Calculated properties

When CuAu-ordered In0.5Ga0.5Sb (P-4m2) is calculated with r²SCANh (remark: doubtful: it includes the strain energy of another functional's geometry), the ΔH_mix relative to GaSb (F-43m) and InSb (F-43m) is 18.11 meV/atom.